Ag substituting for Ti at the (011) twin boundary in C54 TiSi2, most stable site, one solute atom per 1.13 nm², with a the shortest axis and c the longest by r²SCAN -> shortest Ag-Si distance from the solute 2.74 Å, shortest Ag-Ti distance from the solute 3.08 Å, Bader charge of the Ag solute -0.16 e, Voronoi volume of the Ag solute 16.7 Å³